First-principles data

Calculations on P substituting for Au at an intrinsic stacking fault (ISF) on (111) in cubic gold [Fm3̄m, no. 225] (relative to its site in the bulk) with PBEsol on rescaled r2SCAN geometries (VASP) (remark: not checked against measurements; a lower structure may be missing) yield a segregation energy in a hexagonally stacked layer 1.2 Å from the fault centre of -0.057 eV and a relative energy of the site with local cubic stacking at a distance of 3.6 Å from the middle of the fault of -0.047 eV.

With r2SCAN molecular dynamics, we obtain for the recoil ejection of GeF3 from the surface of p(2×2)-reconstructed Ge(100) slab (initially adsorbate-free, tilted dimers) with F added at a surface density of 15.6 nm⁻² (kick along the outward normal to the group GeF3 as a whole, which has 1 Ge-Ge bond to the surface and whose Ge lies 1.12 Å below the highest atom, 1.28 nm² cell at 0 K, one trajectory after a recoil of 3.807 eV) an attractive force drawing GeF₃ back to the surface after 24.39 fs of 2.07 eV/Å, an attractive force drawing GeF₃ back to the surface after 50.54 fs of 1.87 eV/Å, an attractive force drawing GeF₃ back to the surface after 79.96 fs of 1.54 eV/Å, an attractive force drawing GeF₃ back to the surface after 125.73 fs of 0.80 eV/Å and an attractive force drawing GeF₃ back to the surface after 184.57 fs of 0.16 eV/Å.